Calculated properties

MACE-MPA-0 (machine-learned potential) gives Y$_2$CoGa$_8$ (space group P4/mmm, No. 123) (+1.6% biaxial strain parallel to (110)) a volume of 18.7 Å³/atom.